ordered ZnSe0.125Te0.875 [Pmm2] / DFT-r2SCAN / calculated E_gap 1.53 eV
BaFeTeO6 (11-20) surface [P312], 10.2 Å film / DFT-r2SCAN (remark: doubtful) / magnetization M 0.44 μB per atom
Cu2CdSiS3Se [Cm] / DFT-PBEsol / heat of formation -0.51 eV per atom
SrPd4Si4, (100) thin film, about 8 Å thick (on the ordered crystal's own axes) / DFT-PBEsol / lattice parameter a 4.578 Å / cell parameter along the b axis 8.305 Å / average nearest-neighbour interatomic distance 2.485 Å / thickness t measured between outermost atomic centres 7.296 Å